Simulation summary

* SrPbZr2O6 (space group Pmm2), on the lattice of CaPbZr2O6: DFT-PBEsol (remark: doubtful) reciprocal of the direction-averaged inverse hole effective mass 1.981 m0
* cubic BaTiO3: PW91 (remark: doubtful) reciprocal of the direction-averaged inverse hole effective mass 1.215 m0
* cubic ordered Sn0.5Si0.5O2 (space group F-43m): DFT-r2SCAN (remark: doubtful) reciprocal of the direction-averaged inverse hole effective mass 2.584 m0
* MgGeO3 (space group C2/m), +1.5% biaxial strain in the (001) plane: DFT-PBE (remark: doubtful) reciprocal of the direction-averaged inverse hole effective mass 5.875 m0
* tetragonal Sc2TaVO8 (space group I-4): DFT-PBEsol reciprocal of the direction-averaged inverse hole effective mass 2.017 m0
* orthorhombic ordered Mo0.75W0.25S2 (space group Pmm2), +1.6% biaxial strain parallel to (010), zero out-of-plane strain: PBE+D3(BJ) reciprocal of the direction-averaged inverse hole effective mass 0.657 m0, total energy per atom referenced to zero strain 7.379 meV atom⁻¹, ⟨σ∥⟩ (tension positive) 4.375 GPa
* HgGa2Te4 (space group I-4): DFT-PBE reciprocal of the direction-averaged inverse hole effective mass 0.160 m0
* rhombohedral InGaO3 (space group R-3), [1-100]–[11-20] shear strain: +3.38%: DFT-r2SCAN (remark: doubtful) reciprocal of the direction-averaged inverse hole effective mass 1.519 m0
* tetragonal KAgO (space group I4/mmm): DFT-PBE reciprocal of the direction-averaged inverse hole effective mass 3.163 m0
* Sr2AlNbO6 (space group P4/mmm): DFT-PBE reciprocal of the direction-averaged inverse hole effective mass 1.326 m0
* tetragonal Cu2AlGaS4 (space group I-4): DFT-PBEsol reciprocal of the direction-averaged inverse hole effective mass 0.489 m0
* orthorhombic ordered Ga0.75Al0.25P (space group Amm2), at 4.5 GPa: DFT-PBEsol reciprocal of the direction-averaged inverse hole effective mass 0.250 m0